Relaxed structures from a DFT study of interstitial Si near the interface of SiO2 on Si3N4

They can include metastable forms and reference structures, such as a clean host or a free molecule. Learned potentials proposed many of the starting structures, and made any amorphous part.

A periodic cell (H11N81O75Si98, charge -2), relaxed in HSE06:
265
Lattice="11.3 0 0 0 11.3 0 0.0291 0.0511 25.4063" pbc="T T T"
O 6.338 10.128 0.121
Si 6.904 8.609 0.234
N 1.83 6.463 0.337
Si 3.252 9.71 0.294
O 10.536 10.577 0.33
O 9.029 5.913 0.352
N 10.754 7.859 0.428
Si 9.678 2.237 0.688
O 5.039 5.905 0.774
N 4.231 8.352 0.801
O 11.129 2.933 0.925
N 1.715 9.252 0.871
Si 1.199 2.011 1.047
Si 6.171 4.782 1.068
N 3.819 11.127 1.068
N 8.345 3.084 1.276
Si 3.522 3.824 1.31
Si 5.549 10.896 1.267
Si 10.045 6.606 1.404
N 6.313 1.023 1.595
O 2.605 2.531 1.655
N 5.132 3.498 1.699
N 9.309 0.864 1.828
N 6.663 7.945 1.814
Si 10.667 11.119 1.889
N 11.243 5.496 1.983
Si 1.563 6.124 1.961
Si 7.817 1.587 2.062
N 0.725 0.871 2.2
N 2.755 4.952 2.315
N 7.153 5.264 2.41
Si 5.072 8.4 2.367
Si 1.352 9.177 2.574
Si 5.56 2.141 2.701
Si 8.082 3.88 2.792
N 11.031 9.759 2.85
N 5.249 10.042 2.778
Si 7.43 6.903 2.942
N 9.185 7.087 2.882
Si 3.799 11.006 2.87
H 10.317 9.05 2.965
N 1.519 7.526 3.071
N 7.114 2.535 3.386
Si 11.027 4.601 3.44
H 3.637 6.904 3.463
N 2.432 10.17 3.495
N 4.355 1.248 3.602
N 0.925 3.405 3.71
N 9.539 3.829 3.714
N 4.442 7.471 3.671
Si 0.762 1.676 3.823
Si 2.429 4.219 3.827
H 9.78 1.829 4.124
N 10.535 1.252 4.455
Si 9.692 6.688 4.519
N 11.203 5.975 4.615
N 6.852 7.337 4.553
N 2.454 5.633 4.717
Si 1.389 6.889 4.728
N 2.02 1.12 4.873
N 3.498 3.504 4.944
Si 3.578 1.844 5.085
N 8.486 5.523 5.103
Si 1.948 10.694 5.1
H 7.472 2.446 5.169
Si 5.271 7.187 5.155
Si 9.094 3.993 5.446
N 0.402 10.389 5.686
Si 10.374 0.283 5.805
N 9.282 7.764 5.786
N 8.125 2.683 5.92
Si 3.357 4.951 5.948
Si 7.816 6.821 5.899
N 4.898 5.657 6.016
N 1.908 7.643 6.209
N 3.105 10.106 6.228
H 5.582 10.696 6.205
N 8.982 10.681 6.23
H 10.943 4.94 6.352
N 5.1 8.269 6.521
N 4.217 1.514 6.65
N 10.269 4.235 6.617
Si 3.392 8.485 6.804
Si 9.317 9.074 6.828
Si 4.358 11.094 6.899
N 10.832 0.8 7.339
N 2.364 5.081 7.363
Si 5.821 5.266 7.444
N 7.033 6.543 7.367
Si 0.428 10.58 7.422
Si 7.513 2.459 7.507
N 6.111 3.542 7.567
Si 1.895 6.707 7.739
N 7.723 9.15 7.654
Si 8.031 10.878 7.705
N 6.842 0.832 7.806
Si 6.362 8.127 7.829
N 10.757 9.213 7.853
Si 4.744 2.525 8.045
Si 10.332 3.721 8.217
N 1.694 0.13 8.262
N 0.673 3.088 8.284
N 3.224 7.627 8.309
N 8.979 2.665 8.447
Si 0.594 1.423 8.495
N 4.321 10.762 8.592
Si 2.041 4.005 8.673
N 0.559 6.8 8.819
N 3.359 3.023 8.928
N 4.96 5.532 8.886
Si 5.725 0.338 9.161
Si 0.157 8.432 9.182
N 8.906 11.137 9.153
N 5.684 8.128 9.422
Si 4.351 7.02 9.497
Si 2.685 10.673 9.475
Si 9.422 1.431 9.565
N 5.321 1.893 9.603
N 10.242 4.782 9.554
H 5.363 4.988 9.641
N 1.577 9.335 9.747
N 11.079 1.247 10.006
H 9.498 4.561 10.2
N 1.787 4.847 10.152
Si 0.26 5.665 10.186
N 6.511 10.625 10.227
Si 3.927 2.45 10.497
Si 8.066 11.158 10.647
N 10.711 8.491 10.717
Si 5.878 9.139 10.808
N 8.425 1.566 10.928
N 3.882 6.632 11.091
H 8.63 6.855 11.149
Si 0.95 9.066 11.34
Si 2.747 0.758 11.449
Si 3 5.155 11.354
Si 0.439 0.798 11.529
N 3.909 3.713 11.672
Si 9.864 7.389 11.74
N 4.471 9.265 11.747
N 11.066 6.1 11.816
O 7.021 8.765 11.932
N 1.816 7.832 12.138
N 0.726 10.474 12.214
N 8.65 10.772 12.22
Si 3.603 7.905 12.388
Si 8.978 1.18 12.489
N 10.64 1.541 12.672
O 2.196 5.352 12.76
Si 1.071 6.514 12.891
N 3.174 0.22 13.022
Si 7.349 10 12.987
N 6.03 11.123 13.009
O 5.626 4.89 13.071
Si 4.553 3.679 13.305
N 9.617 8.102 13.283
Si 4.423 10.331 13.26
H 10.305 8.825 13.492
O 7.962 1.733 13.618
O 5.401 2.365 13.62
O 3.03 9.269 13.618
Si 1.738 10.492 13.665
N 4.58 7.247 13.799
Si 6.447 1.202 13.92
Si 5.911 6.169 14.002
O 7.401 6.862 13.982
Si 0.117 1.725 14.16
O 1.059 3.041 14.233
O 1.03 0.462 14.5
O 0.843 6.788 14.495
Si 8.425 8.028 14.505
O 3.514 3.777 14.606
N 7.594 9.53 14.633
O 0.915 9.402 14.679
N 4.87 9.813 14.967
O 10.241 1.922 15.242
Si 4.364 8.204 15.235
Si 2.163 3.293 15.389
O 6.04 5.379 15.429
Si 1.353 8.054 15.415
O 6.458 0.662 15.464
Si 6.347 10.325 15.619
O 9.149 7.844 15.949
O 2.906 7.891 15.863
O 2.365 1.89 16.244
O 1.443 4.373 16.44
O 5.426 7.614 16.415
Si 10.231 1.893 16.829
Si 6.173 6.22 16.784
O 10.349 5.767 16.87
O 0.716 8.159 16.922
Si 9.229 6.876 17.229
O 8.747 1.468 17.251
O 6.349 10.106 17.257
O 0.093 0.929 17.374
Si 1.699 0.865 17.355
Si 0.114 4.652 17.36
O 7.691 6.354 17.373
O 10.516 3.328 17.476
O 1.972 10.538 17.454
O 5.432 5.282 17.854
Si 1.212 9.211 18.053
O 4.706 2.854 18.346
O 7.298 3.333 18.534
Si 7.976 1.858 18.596
Si 5.903 10.838 18.617
O 4.426 0.192 18.701
O 2.306 1.544 18.709
Si 5.816 3.985 18.709
O 9.644 7.554 18.669
O 11.134 9.712 18.768
O 6.818 0.819 18.887
O 0.516 5.047 18.871
Si 3.869 1.669 19.074
O 2.109 8.383 19.168
Si 9.995 8.874 19.541
O 9.047 1.605 19.781
O 8.595 9.639 19.793
O 6.061 9.879 19.933
O 5.768 4.595 20.208
O 3.855 6.559 20.209
Si 2.509 7.455 20.439
Si 0.728 4.948 20.454
O 3.951 2.125 20.629
O 1.842 3.799 20.692
O 1.32 6.414 20.873
Si 7.389 9.865 20.858
Si 4.853 5.602 21.073
O 10.602 8.753 21.063
Si 8.977 1.008 21.277
O 10.666 4.524 21.291
Si 3.145 3.238 21.465
O 7.69 11.328 21.545
O 10.257 0.078 21.619
O 2.866 8.431 21.702
O 3.984 4.543 21.948
O 5.805 6.524 21.98
O 7.281 8.705 21.994
O 8.973 2.395 22.122
Si 10.85 9.966 22.132
O 1.131 10.258 22.373
Si 10.071 3.544 22.472
O 2.681 2.449 22.776
Si 6.833 7.395 22.856
Si 2.196 9.188 22.948
O 11.317 2.676 23.001
O 8.113 6.475 23.258
O 10.153 9.47 23.502
Si 1.446 2.929 23.664
O 9.385 4.343 23.705
O 1.487 4.606 23.744
O 1.289 8.133 23.788
O 3.708 6.538 24.002
O 3.239 9.8 24.047
Si 8.365 5.366 24.426
N 6.148 7.772 24.382
Si 2.574 5.494 24.573
H 9.584 1.799 24.725
O 1.551 1.878 24.893
O 6.96 4.751 25.003
Si 4.743 7.152 25.126
Si 9.994 9.262 25.089
O 3.393 4.228 25.168
Si 1.107 7.979 25.38
O 8.476 8.877 25.355

A periodic cell (H11N81O75Si98), relaxed in HSE06:
265
Lattice="11.3 0 0 0 11.3 0 0.0291 0.0511 25.4063" pbc="T T T"
O 6.294 10.078 0.112
Si 6.871 8.565 0.227
N 1.774 6.433 0.336
Si 3.22 9.658 0.307
O 10.515 10.539 0.333
O 8.994 5.888 0.369
N 10.712 7.835 0.441
Si 9.649 2.203 0.698
O 5.006 5.861 0.773
N 4.198 8.295 0.791
O 11.095 2.909 0.934
N 1.688 9.205 0.905
Si 1.167 1.99 1.057
Si 6.142 4.746 1.08
N 3.785 11.069 1.076
N 8.315 3.045 1.294
Si 3.486 3.815 1.337
Si 5.521 10.847 1.267
Si 10.009 6.583 1.421
N 6.292 0.976 1.581
O 2.559 2.524 1.675
N 5.1 3.46 1.693
N 9.286 0.824 1.836
N 6.644 7.892 1.803
Si 10.646 11.079 1.89
N 11.201 5.477 2.004
Si 1.522 6.103 1.965
Si 7.789 1.538 2.067
N 0.689 0.846 2.207
N 2.725 4.968 2.331
Si 5.045 8.333 2.345
N 7.12 5.232 2.437
Si 1.324 9.117 2.611
Si 5.523 2.093 2.678
Si 8.038 3.837 2.802
N 5.222 9.967 2.772
N 9.163 7.068 2.915
N 11.007 9.726 2.873
Si 3.769 10.914 2.86
Si 7.411 6.879 2.954
H 10.285 9.021 2.971
N 1.51 7.468 3.111
N 7.076 2.481 3.398
H 3.699 6.739 3.425
N 4.335 1.137 3.534
Si 10.989 4.592 3.463
N 2.4 10.113 3.547
N 0.888 3.403 3.723
N 9.486 3.83 3.747
N 4.418 7.409 3.656
Si 0.708 1.679 3.803
Si 2.416 4.22 3.834
H 9.738 1.883 4.102
N 10.468 1.285 4.456
Si 9.691 6.701 4.557
N 6.843 7.355 4.569
N 3.605 3.442 4.697
N 11.186 5.957 4.652
N 1.961 1.115 4.847
Si 1.42 6.805 4.765
Si 3.539 1.804 4.913
N 2.448 5.52 4.874
Si 5.249 7.153 5.135
Si 1.897 10.707 5.115
H 7.429 2.441 5.187
N 8.489 5.548 5.181
Si 9.054 3.995 5.463
N 0.319 10.463 5.716
Si 10.272 0.349 5.809
N 9.276 7.804 5.84
Si 7.798 6.856 5.921
N 8.068 2.686 5.956
N 4.934 5.642 5.97
Si 3.46 4.704 6.067
N 1.869 7.682 6.213
H 10.978 4.826 6.32
N 3.07 10.166 6.301
N 8.905 10.719 6.298
N 4.181 1.541 6.501
N 5.055 8.254 6.524
N 10.258 4.181 6.628
H 5.533 10.635 6.625
Si 3.354 8.513 6.785
Si 9.285 9.104 6.891
Si 4.249 11.216 7.015
N 10.685 0.879 7.385
Si 4.372 3.024 7.439
Si 5.809 5.301 7.408
N 7.024 6.585 7.408
Si 0.337 10.656 7.412
Si 7.44 2.521 7.535
N 2.267 5.163 7.457
N 6.088 3.568 7.686
N 7.67 9.177 7.722
Si 7.923 10.899 7.743
Si 1.847 6.772 7.75
Si 6.306 8.143 7.819
N 6.789 0.93 8.005
N 10.751 9.298 7.974
N 1.61 0.232 8.168
Si 10.31 3.789 8.25
N 3.161 7.722 8.335
N 0.643 3.148 8.364
Si 0.531 1.504 8.453
N 8.91 2.749 8.521
Si 2.058 4.031 8.701
N 4.919 5.573 8.839
N 4.169 11.152 8.782
N 3.41 2.988 8.93
N 0.623 6.989 8.989
N 8.876 11.12 9.178
Si 5.659 0.501 9.321
Si 0.261 8.629 9.314
Si 4.288 7.03 9.428
N 5.596 8.173 9.443
Si 9.41 1.415 9.467
Si 2.561 11.068 9.488
N 10.266 4.862 9.579
H 5.319 5.021 9.59
H 9.347 5.146 9.887
N 1.704 9.61 9.894
N 11.034 1.249 10.004
N 1.734 4.806 10.224
Si 0.292 5.75 10.202
N 6.462 10.617 10.236
N 5.377 1.823 10.388
Si 3.666 2.32 10.504
Si 8.027 11.093 10.627
N 2.385 1.077 10.718
Si 6.769 2.836 10.778
Si 5.856 9.14 10.822
N 8.262 1.594 10.895
N 10.91 8.724 10.903
N 3.865 6.524 11.042
H 8.82 7.062 11.028
Si 0.634 0.904 11.394
Si 2.936 5.061 11.394
Si 1.17 9.259 11.478
N 3.666 3.526 11.776
N 11.191 6.281 11.839
Si 9.994 7.559 11.762
O 7.065 8.789 11.901
N 4.484 9.194 11.918
N 8.698 10.814 12.194
Si 3.76 7.668 12.322
N 0.916 10.722 12.289
N 2.04 8.07 12.422
Si 9.032 1.211 12.457
N 10.713 1.651 12.582
O 2.255 5.482 12.823
Si 1.155 6.664 12.946
O 5.567 4.771 13.008
Si 7.434 9.974 12.99
N 6.084 11.1 13.023
Si 4.479 3.583 13.327
N 9.604 8.197 13.306
Si 4.611 10.263 13.312
H 10.194 8.993 13.523
O 3.253 11.127 13.521
O 7.97 1.726 13.585
O 5.365 2.278 13.651
N 4.649 7.1 13.771
Si 1.684 10.786 13.801
Si 5.998 6.014 13.946
O 7.444 6.796 13.883
Si 6.47 1.174 13.966
Si 0.049 1.927 14.135
O 1.095 3.146 14.238
O 0.813 6.935 14.518
Si 8.412 7.971 14.511
O 0.909 0.636 14.586
N 7.584 9.485 14.635
O 3.537 3.762 14.666
O 1.459 9.487 14.7
N 4.865 9.588 14.901
O 10.171 2.122 15.198
Si 4.503 7.967 15.257
O 6.21 5.22 15.351
O 6.423 0.56 15.47
Si 2.175 3.316 15.455
Si 1.501 8.073 15.464
Si 6.303 10.22 15.635
O 3.027 7.702 15.824
O 9.092 7.778 15.957
O 2.37 1.893 16.256
O 5.596 7.438 16.358
O 1.485 4.389 16.495
Si 6.305 6.015 16.748
Si 10.198 1.973 16.804
O 10.457 5.805 16.841
O 0.795 8.26 16.893
O 8.723 1.512 17.193
Si 9.274 6.822 17.248
O 6.182 9.994 17.243
O 0.061 0.969 17.272
Si 1.665 0.903 17.388
Si 0.152 4.672 17.418
O 7.788 6.162 17.378
O 10.523 3.368 17.502
O 1.948 10.584 17.493
O 5.448 5.137 17.752
Si 1.205 9.26 18.117
O 4.676 2.782 18.355
Si 7.955 1.789 18.578
O 7.266 3.256 18.576
Si 5.831 10.772 18.633
O 4.369 0.152 18.749
O 2.257 1.571 18.738
Si 5.786 3.905 18.727
O 9.659 7.538 18.657
O 6.808 0.718 18.756
O 11.088 9.719 18.755
O 0.52 5.071 18.919
Si 3.825 1.636 19.125
O 2.082 8.393 19.195
Si 9.97 8.86 19.558
O 9.029 1.504 19.738
O 8.551 9.585 19.779
O 6.028 9.826 19.937
O 5.719 4.6 20.171
O 3.82 6.549 20.207
Si 0.718 4.948 20.514
Si 2.489 7.453 20.478
O 3.928 2.106 20.661
O 1.835 3.797 20.71
O 1.298 6.421 20.915
Si 7.361 9.825 20.869
Si 4.823 5.595 21.077
O 10.593 8.737 21.058
Si 8.953 0.974 21.267
O 10.647 4.516 21.311
Si 3.124 3.226 21.504
O 7.653 11.305 21.514
O 10.225 0.044 21.615
O 2.855 8.432 21.721
O 3.979 4.525 21.958
O 5.794 6.51 21.955
O 7.271 8.674 22.001
O 8.95 2.384 22.064
Si 10.829 9.944 22.149
O 1.108 10.243 22.371
Si 10.044 3.518 22.482
O 2.654 2.426 22.797
Si 6.818 7.358 22.863
O 11.287 2.636 22.994
Si 2.168 9.178 22.97
O 8.092 6.432 23.26
O 10.122 9.442 23.502
Si 1.408 2.898 23.68
O 9.352 4.299 23.718
O 1.446 4.576 23.735
O 1.249 8.128 23.799
O 3.664 6.494 23.998
O 3.207 9.781 24.063
Si 8.338 5.331 24.442
N 6.116 7.724 24.376
Si 2.523 5.463 24.583
H 9.551 1.768 24.733
O 1.512 1.843 24.903
O 6.937 4.716 25.018
Si 4.709 7.101 25.116
Si 9.957 9.231 25.093
O 3.331 4.2 25.191
O 8.439 8.848 25.334
Si 1.065 7.955 25.392
